LaAuSn (space group P63mc), holes by r²SCAN + spin-orbit coupling (remark: The undoped crystal's own electrons and holes change the coefficient by 10 μV/K or more up to 10²⁰ per cm³ at 300 K, up to 10²⁰ at 600 K and up to 10²⁰ at 900 K, and the second set's often at heavier doping and lower temperature too. Those values, of which some even have their sign reversed, hang on the overlap, and on giving electrons and holes the same relaxation time. r2SCAN can close a real gap) -> Seebeck coefficient at 600 K and a carrier concentration of 1e+18 cm⁻³ -14 μV/K, Seebeck coefficient at 600 K and a carrier concentration of 1e+19 cm⁻³ -12 μV/K, Seebeck coefficient at 600 K and a carrier concentration of 1e+20 cm⁻³ 13 μV/K, Seebeck coefficient at 600 K and a carrier concentration of 1e+21 cm⁻³ 47 μV/K
Cs₃HSe₂O₈ (space group C2/m), p-type transport by r²SCAN + spin-orbit coupling (remark: The holes are so heavy that they may hop rather than move in bands, which the calculation assumes) -> Seebeck coefficient at 600 K and a carrier concentration of 1e+18 cm⁻³ 845 μV/K, Seebeck coefficient at 600 K and a carrier concentration of 1e+19 cm⁻³ 646 μV/K, Seebeck coefficient at 600 K and a carrier concentration of 1e+20 cm⁻³ 448 μV/K, Seebeck coefficient at 600 K and a carrier concentration of 1e+21 cm⁻³ 250 μV/K
MgCu₂SiS₄ (space group I4̄2m), conduction electrons by r²SCAN + spin-orbit coupling -> Seebeck coefficient at 600 K and a carrier concentration of 1e+18 cm⁻³ -444 μV/K, Seebeck coefficient at 600 K and a carrier concentration of 1e+19 cm⁻³ -256 μV/K, Seebeck coefficient at 600 K and a carrier concentration of 1e+20 cm⁻³ -139 μV/K, Seebeck coefficient at 600 K and a carrier concentration of 1e+21 cm⁻³ -113 μV/K
inverse perovskite Ba₃GeO (space group Pnma), p-type transport by r²SCAN + spin-orbit coupling (remark: The undoped crystal's own electrons and holes change the coefficient by 10 μV/K or more up to 10¹⁹ per cm³ at 600 K and up to 10²⁰ at 900 K, and the second set's often at heavier doping and lower temperature too. Those values hang on the gap, and on giving electrons and holes the same relaxation time. r2SCAN usually makes a gap too narrow. HSE06 gives these bands a gap of 0.57 eV) -> Seebeck coefficient at 600 K and a carrier concentration of 1e+18 cm⁻³ 212 μV/K, Seebeck coefficient at 600 K and a carrier concentration of 1e+19 cm⁻³ 451 μV/K, Seebeck coefficient at 600 K and a carrier concentration of 1e+20 cm⁻³ 275 μV/K, Seebeck coefficient at 600 K and a carrier concentration of 1e+21 cm⁻³ 108 μV/K
Al₂AuCuTe₄ (space group I4̄), p-type transport by HSE06 + spin-orbit coupling -> Seebeck coefficient at 600 K and a carrier concentration of 1e+18 cm⁻³ 563 μV/K, Seebeck coefficient at 600 K and a carrier concentration of 1e+19 cm⁻³ 366 μV/K, Seebeck coefficient at 600 K and a carrier concentration of 1e+20 cm⁻³ 185 μV/K, Seebeck coefficient at 600 K and a carrier concentration of 1e+21 cm⁻³ 71 μV/K
ordered Mg₀.₅Cd₀.₅Te (space group Pmn2₁), conduction electrons by r²SCAN + spin-orbit coupling -> Seebeck coefficient at 600 K and a carrier concentration of 1e+18 cm⁻³ -356 μV/K, Seebeck coefficient at 600 K and a carrier concentration of 1e+19 cm⁻³ -173 μV/K, Seebeck coefficient at 600 K and a carrier concentration of 1e+20 cm⁻³ -62 μV/K
Rb2HgO2 (space group I4/mmm), electrons by HSE06 + spin-orbit coupling -> Seebeck coefficient at 600 K and a carrier concentration of 1e+18 cm⁻³ -708 μV/K, Seebeck coefficient at 600 K and a carrier concentration of 1e+19 cm⁻³ -509 μV/K, Seebeck coefficient at 600 K and a carrier concentration of 1e+20 cm⁻³ -312 μV/K, Seebeck coefficient at 600 K and a carrier concentration of 1e+21 cm⁻³ -127 μV/K
monazite-type BiAsO₄, conduction electrons by HSE06 + spin-orbit coupling -> Seebeck coefficient at 600 K and a carrier concentration of 1e+18 cm⁻³ -666 μV/K, Seebeck coefficient at 600 K and a carrier concentration of 1e+19 cm⁻³ -468 μV/K, Seebeck coefficient at 600 K and a carrier concentration of 1e+20 cm⁻³ -274 μV/K, Seebeck coefficient at 600 K and a carrier concentration of 1e+21 cm⁻³ -102 μV/K
perovskite SrHfS3 (space group Pnma), electrons by r²SCAN + spin-orbit coupling -> Seebeck coefficient at 600 K and a carrier concentration of 1e+18 cm⁻³ -640 μV/K, Seebeck coefficient at 600 K and a carrier concentration of 1e+19 cm⁻³ -443 μV/K, Seebeck coefficient at 600 K and a carrier concentration of 1e+20 cm⁻³ -254 μV/K, Seebeck coefficient at 600 K and a carrier concentration of 1e+21 cm⁻³ -87 μV/K
CaSeO₃ (space group P2₁/c), p-type transport by r²SCAN + spin-orbit coupling -> Seebeck coefficient at 600 K and a carrier concentration of 1e+18 cm⁻³ 815 μV/K, Seebeck coefficient at 600 K and a carrier concentration of 1e+19 cm⁻³ 616 μV/K, Seebeck coefficient at 600 K and a carrier concentration of 1e+20 cm⁻³ 418 μV/K, Seebeck coefficient at 600 K and a carrier concentration of 1e+21 cm⁻³ 219 μV/K
delta-SrSiO₃, conduction electrons by r²SCAN + spin-orbit coupling -> Seebeck coefficient at 600 K and a carrier concentration of 1e+18 cm⁻³ -490 μV/K, Seebeck coefficient at 600 K and a carrier concentration of 1e+19 cm⁻³ -295 μV/K, Seebeck coefficient at 600 K and a carrier concentration of 1e+20 cm⁻³ -122 μV/K
MoNa₃O₃F₃ (space group R3), p-type transport by HSE06 + spin-orbit coupling (remark: The holes are so heavy that they may hop rather than move in bands, which the calculation assumes) -> Seebeck coefficient at 600 K and a carrier concentration of 1e+18 cm⁻³ 850 μV/K, Seebeck coefficient at 600 K and a carrier concentration of 1e+19 cm⁻³ 651 μV/K, Seebeck coefficient at 600 K and a carrier concentration of 1e+20 cm⁻³ 452 μV/K, Seebeck coefficient at 600 K and a carrier concentration of 1e+21 cm⁻³ 252 μV/K
Ba2Se3S (space group P1), electrons by r²SCAN + spin-orbit coupling (remark: The undoped crystal's own electrons and holes change the coefficient by 10 μV/K or more up to 10¹⁸ per cm³ at 900 K, and the second set's often at heavier doping and lower temperature too. Those values hang on the gap, and on giving electrons and holes the same relaxation time. r2SCAN usually makes a gap too narrow. HSE06 gives these bands a gap of 1.67 eV) -> Seebeck coefficient at 600 K and a carrier concentration of 1e+18 cm⁻³ -663 μV/K, Seebeck coefficient at 600 K and a carrier concentration of 1e+19 cm⁻³ -464 μV/K, Seebeck coefficient at 600 K and a carrier concentration of 1e+20 cm⁻³ -266 μV/K, Seebeck coefficient at 600 K and a carrier concentration of 1e+21 cm⁻³ -75 μV/K
TaO(PO4) (space group Pnma), holes by r²SCAN + spin-orbit coupling -> Seebeck coefficient at 600 K and a carrier concentration of 1e+18 cm⁻³ 749 μV/K, Seebeck coefficient at 600 K and a carrier concentration of 1e+19 cm⁻³ 551 μV/K, Seebeck coefficient at 600 K and a carrier concentration of 1e+20 cm⁻³ 352 μV/K, Seebeck coefficient at 600 K and a carrier concentration of 1e+21 cm⁻³ 148 μV/K
TeS₂ (space group C2), conduction electrons by r²SCAN + spin-orbit coupling (remark: The undoped crystal's own electrons and holes change the coefficient by 10 μV/K or more up to 10¹⁸ per cm³ at 900 K, and the second set's often at heavier doping and lower temperature too. Those values hang on the gap, and on giving electrons and holes the same relaxation time. r2SCAN usually makes a gap too narrow. HSE06 gives these bands a gap of 1.77 eV) -> Seebeck coefficient at 600 K and a carrier concentration of 1e+18 cm⁻³ -625 μV/K, Seebeck coefficient at 600 K and a carrier concentration of 1e+19 cm⁻³ -428 μV/K, Seebeck coefficient at 600 K and a carrier concentration of 1e+20 cm⁻³ -245 μV/K, Seebeck coefficient at 600 K and a carrier concentration of 1e+21 cm⁻³ -110 μV/K
HfZrO4 (space group P-4m2), electrons by HSE06 + spin-orbit coupling -> Seebeck coefficient at 600 K and a carrier concentration of 1e+18 cm⁻³ -622 μV/K, Seebeck coefficient at 600 K and a carrier concentration of 1e+19 cm⁻³ -426 μV/K, Seebeck coefficient at 600 K and a carrier concentration of 1e+20 cm⁻³ -244 μV/K, Seebeck coefficient at 600 K and a carrier concentration of 1e+21 cm⁻³ -135 μV/K
NbNaO₂F₂ (space group P2₁/c), p-type transport by r²SCAN + spin-orbit coupling (remark: The holes are so heavy that they may hop rather than move in bands, which the calculation assumes) -> Seebeck coefficient at 600 K and a carrier concentration of 1e+18 cm⁻³ 824 μV/K, Seebeck coefficient at 600 K and a carrier concentration of 1e+19 cm⁻³ 626 μV/K, Seebeck coefficient at 600 K and a carrier concentration of 1e+20 cm⁻³ 427 μV/K, Seebeck coefficient at 600 K and a carrier concentration of 1e+21 cm⁻³ 226 μV/K
CaSrSb (space group I4/mmm), conduction electrons by r²SCAN + spin-orbit coupling (remark: The undoped crystal's own electrons and holes change the coefficient by 10 μV/K or more up to 10¹⁸ per cm³ at 300 K, up to 10¹⁹ at 600 K and up to 10²⁰ at 900 K, and the second set's often at heavier doping and lower temperature too. Those values hang on the gap, and on giving electrons and holes the same relaxation time. r2SCAN usually makes a gap too narrow. HSE06 gives these bands a gap of 0.59 eV) -> Seebeck coefficient at 600 K and a carrier concentration of 1e+18 cm⁻³ -241 μV/K, Seebeck coefficient at 600 K and a carrier concentration of 1e+19 cm⁻³ -290 μV/K, Seebeck coefficient at 600 K and a carrier concentration of 1e+20 cm⁻³ -259 μV/K, Seebeck coefficient at 600 K and a carrier concentration of 1e+21 cm⁻³ -91 μV/K
HfOS (space group P213), holes by HSE06 + spin-orbit coupling -> Seebeck coefficient at 600 K and a carrier concentration of 1e+18 cm⁻³ 639 μV/K, Seebeck coefficient at 600 K and a carrier concentration of 1e+19 cm⁻³ 442 μV/K, Seebeck coefficient at 600 K and a carrier concentration of 1e+20 cm⁻³ 250 μV/K, Seebeck coefficient at 600 K and a carrier concentration of 1e+21 cm⁻³ 104 μV/K
Al₂Mg₃N₄ (space group C2/c), conduction electrons by r²SCAN + spin-orbit coupling -> Seebeck coefficient at 600 K and a carrier concentration of 1e+18 cm⁻³ -427 μV/K, Seebeck coefficient at 600 K and a carrier concentration of 1e+19 cm⁻³ -235 μV/K, Seebeck coefficient at 600 K and a carrier concentration of 1e+20 cm⁻³ -83 μV/K
Bi₄Au₃La₃ (space group I4̄3d), conduction electrons by r²SCAN + spin-orbit coupling (remark: The undoped crystal's own electrons and holes change the coefficient by 10 μV/K or more up to 10¹⁹ per cm³ at 600 K and up to 10²⁰ at 900 K, and the second set's often at heavier doping and lower temperature too. Those values hang on the gap, and on giving electrons and holes the same relaxation time. r2SCAN usually makes a gap too narrow. HSE06 gives these bands a gap of 0.49 eV) -> Seebeck coefficient at 600 K and a carrier concentration of 1e+18 cm⁻³ -288 μV/K, Seebeck coefficient at 600 K and a carrier concentration of 1e+19 cm⁻³ -338 μV/K, Seebeck coefficient at 600 K and a carrier concentration of 1e+20 cm⁻³ -205 μV/K, Seebeck coefficient at 600 K and a carrier concentration of 1e+21 cm⁻³ -72 μV/K
Zn₂MgF₆ (space group P3̄1m), conduction electrons by r²SCAN + spin-orbit coupling -> Seebeck coefficient at 600 K and a carrier concentration of 1e+18 cm⁻³ -495 μV/K, Seebeck coefficient at 600 K and a carrier concentration of 1e+19 cm⁻³ -300 μV/K, Seebeck coefficient at 600 K and a carrier concentration of 1e+20 cm⁻³ -125 μV/K
Ca₄PNSe (space group Cmcm), conduction electrons by HSE06 + spin-orbit coupling -> Seebeck coefficient at 600 K and a carrier concentration of 1e+18 cm⁻³ -478 μV/K, Seebeck coefficient at 600 K and a carrier concentration of 1e+19 cm⁻³ -283 μV/K, Seebeck coefficient at 600 K and a carrier concentration of 1e+20 cm⁻³ -114 μV/K
Sn₂Bi₂Te₅ (space group P3̄m1), conduction electrons by HSE06 + spin-orbit coupling -> Seebeck coefficient at 600 K and a carrier concentration of 1e+18 cm⁻³ 106 μV/K, Seebeck coefficient at 600 K and a carrier concentration of 1e+19 cm⁻³ 85 μV/K, Seebeck coefficient at 600 K and a carrier concentration of 1e+20 cm⁻³ -50 μV/K
BeLiN (space group P2₁/c), conduction electrons by HSE06 + spin-orbit coupling -> Seebeck coefficient at 600 K and a carrier concentration of 1e+18 cm⁻³ -516 μV/K, Seebeck coefficient at 600 K and a carrier concentration of 1e+19 cm⁻³ -320 μV/K, Seebeck coefficient at 600 K and a carrier concentration of 1e+20 cm⁻³ -141 μV/K
Ba2Sr(BO3)2 (space group C2/m), holes by r²SCAN + spin-orbit coupling -> Seebeck coefficient at 600 K and a carrier concentration of 1e+18 cm⁻³ 780 μV/K, Seebeck coefficient at 600 K and a carrier concentration of 1e+19 cm⁻³ 582 μV/K, Seebeck coefficient at 600 K and a carrier concentration of 1e+20 cm⁻³ 385 μV/K, Seebeck coefficient at 600 K and a carrier concentration of 1e+21 cm⁻³ 199 μV/K
Al₂CuAgO₄ (space group P6̄m2), p-type transport by HSE06 + spin-orbit coupling -> Seebeck coefficient at 600 K and a carrier concentration of 1e+18 cm⁻³ 824 μV/K, Seebeck coefficient at 600 K and a carrier concentration of 1e+19 cm⁻³ 626 μV/K, Seebeck coefficient at 600 K and a carrier concentration of 1e+20 cm⁻³ 427 μV/K, Seebeck coefficient at 600 K and a carrier concentration of 1e+21 cm⁻³ 226 μV/K
V₃RbO₈ (space group P2₁/m), conduction electrons by HSE06 + spin-orbit coupling -> Seebeck coefficient at 600 K and a carrier concentration of 1e+18 cm⁻³ -702 μV/K, Seebeck coefficient at 600 K and a carrier concentration of 1e+19 cm⁻³ -504 μV/K, Seebeck coefficient at 600 K and a carrier concentration of 1e+20 cm⁻³ -305 μV/K, Seebeck coefficient at 600 K and a carrier concentration of 1e+21 cm⁻³ -110 μV/K
BaSiTe₃ (space group P1̄), conduction electrons by r²SCAN + spin-orbit coupling (remark: The undoped crystal's own electrons and holes change the coefficient by 10 μV/K or more up to 10¹⁸ per cm³ at 900 K, and the second set's often at heavier doping and lower temperature too. Those values hang on the gap, and on giving electrons and holes the same relaxation time. r2SCAN usually makes a gap too narrow. HSE06 gives these bands a gap of 1.43 eV) -> Seebeck coefficient at 600 K and a carrier concentration of 1e+18 cm⁻³ -679 μV/K, Seebeck coefficient at 600 K and a carrier concentration of 1e+19 cm⁻³ -480 μV/K, Seebeck coefficient at 600 K and a carrier concentration of 1e+20 cm⁻³ -284 μV/K, Seebeck coefficient at 600 K and a carrier concentration of 1e+21 cm⁻³ -93 μV/K
In₃Ru (space group P4₂/mnm), p-type transport by r²SCAN + spin-orbit coupling (remark: The undoped crystal's own electrons and holes change the coefficient by 10 μV/K or more up to 10¹⁹ per cm³ at 600 K and up to 10²⁰ at 900 K, and the second set's often at heavier doping and lower temperature too. Those values hang on the gap, and on giving electrons and holes the same relaxation time. HSE06 gives these bands a gap of 0.56 eV) -> Seebeck coefficient at 600 K and a carrier concentration of 1e+18 cm⁻³ 262 μV/K, Seebeck coefficient at 600 K and a carrier concentration of 1e+19 cm⁻³ 354 μV/K, Seebeck coefficient at 600 K and a carrier concentration of 1e+20 cm⁻³ 230 μV/K, Seebeck coefficient at 600 K and a carrier concentration of 1e+21 cm⁻³ 99 μV/K
langasite-type NbGa₃Ba₃Si₂O₁₄, p-type transport by r²SCAN + spin-orbit coupling (remark: The holes are so heavy that they may hop rather than move in bands, which the calculation assumes) -> Seebeck coefficient at 600 K and a carrier concentration of 1e+18 cm⁻³ 779 μV/K, Seebeck coefficient at 600 K and a carrier concentration of 1e+19 cm⁻³ 580 μV/K, Seebeck coefficient at 600 K and a carrier concentration of 1e+20 cm⁻³ 382 μV/K, Seebeck coefficient at 600 K and a carrier concentration of 1e+21 cm⁻³ 186 μV/K
rock-salt CsF (space group Fm3̄m), conduction electrons by HSE06 + spin-orbit coupling -> Seebeck coefficient at 600 K and a carrier concentration of 1e+18 cm⁻³ -482 μV/K, Seebeck coefficient at 600 K and a carrier concentration of 1e+19 cm⁻³ -289 μV/K, Seebeck coefficient at 600 K and a carrier concentration of 1e+20 cm⁻³ -139 μV/K, Seebeck coefficient at 600 K and a carrier concentration of 1e+21 cm⁻³ -78 μV/K